{"compound": "hydroxylated α-Al2O3(0001), with 15.3 bridging OH per nm²", "system": "reaction CoCp(CO)2 → Co(C5H5)(CO)* + CO (neutral ligand's displacement), 1.37 nm² cell", "method": "transition-state theory on r2SCAN+rVV10", "remark": "not checked against measurements; a spin crossing wasn't calculated; a structure isn't fully relaxed; its electronic state is in doubt", "log10 k (s⁻¹) for barrier crossing from the adsorbed state, 300 °C": -1.8, "log10 k (s⁻¹) for barrier crossing from the adsorbed state, 400 °C": 0.5}
{"compound": "H-terminated Ge(100)-(2×1) (one H per dimer atom)", "system": "etch step (*Ge)2(*GeH)Ge(OH) + H2O(g) + H2O(g) → (*Ge)2Ge(OH)2 + *GeH2 + H2O(g) (H2O breaking the Ge-Ge dimer bond, with a second H2O as the proton's relay), 1.28 nm² supercell", "method": "transition-state theory on HSE06-D3(BJ)//r2SCAN+rVV10", "remark": "r2SCAN+rVV10 missed its lab check on barriers", "log₁₀ of the surface reaction rate constant k (s⁻¹) from the adsorbed state at 25 °C": -6.8, "log₁₀ of the surface reaction rate constant k (s⁻¹) from the adsorbed state at 250 °C": 1.0, "log₁₀ of the surface reaction rate constant k (s⁻¹) from the adsorbed state at 600 °C": 5.2}